Calculations on TaMn₂Fe₂Cd (C2) with AM05 (remark: doubtful: it includes the strain energy of another functional's geometry) yield an energy of mixing from TaFe4Cd and TaMn4Cd in the F-43m structure of 10.24 meV/atom.